Simulation summary

crystal	space group	case	theory	remark	surface formation energy [J/m²]
InScO3	C2/m	(100) surface, 11.5 Å film	LAK	doubtful: it includes the strain energy of another functional's geometry	0.98